First-principles data

According to LAK on r2SCAN geometries, a Zn atom (bonded to 4 O; 3.80 Å from the defect) at an O vacancy holding one H (charge +1; as H on metal; the missing O was bonded to 2 Ga and 1 Zn; nearest metals Ga at 1.9 Å, Ga at 2.0 Å, Zn at 2.6 Å, Zn at 3.0 Å and Zn at 3.4 Å) in non-crystalline Ga-Zn oxide of metal composition Ga:Zn = 1:5 (remark: such values missed their lab check; a learned potential made the glass) has a ⁶⁷Zn NQCC (C_Q) of -8.2 MHz.
At the r2SCAN meta-GGA level, a Zn atom (bonded to 5 O; to 4 O without the defect; 3.22 Å from the defect) at an O vacancy (charge 0; the missing O was bonded to 2 Ga and 1 Zn; nearest metals Zn at 1.5 Å, Ga at 1.9 Å, Ga at 2.4 Å, Ga at 2.9 Å and Zn at 3.2 Å) in amorphous Ga-Zn oxide (Ga:Zn = 1:2) (remark: such values missed their lab check; a learned potential made the glass; includes a lasting rearrangement of the glass) shows a ⁶⁷Zn NQCC (C_Q) of -8.7 MHz and an EFG asymmetry parameter η of 0.48.